DFT results

| crystal | space group | system | functional | remark | mean Fermi velocity [10⁵ m/s] |
|---|---|---|---|---|---|
| orthorhombic MoAg | No. 65 | uniaxial strain ∥ [001]: +1% | PBE | doubtful | 4.991 |
| NiAs | Fm-3m | - | revPBE | doubtful | 7.428 |